DFT results

| crystal | symmetry | theory | average volume per atom [Å³/atom] |
|---|---|---|---|
| LiMgBN2 | R3m, #160 | DFT-r2SCAN | 11.3 |
| Hf3Cu2AuIn3 | I-4m2, #119 | DFT-r2SCAN | 20.4 |
| FeHPO3 | Pmn2_1, #31 | r2SCAN+U | 12.5 |
| NaGa2AlF6 | Fm-3m | DFT-r2SCAN | 13.3 |